First-principles data

We ran PBEsol on MnCoPdNi intermetallic (space group #25) (biaxial ε_∥ = +2%, (010) plane) and found that its electronic density of states near the Fermi level (within about 0.2 eV) is 0.865 states/eV per atom, its average electron speed at the Fermi level is 2.562 10⁵ m/s, its spin polarisation near the Fermi level is -50.35 %, its largest local magnetic moment (spin contribution) is 3.383 Bohr magnetons, its energy relative to the unstrained structure is 5.786 meV/atom and its average in-plane stress (σ_xx + σ_yy)/2 (tensile > 0) is 3.534 GPa.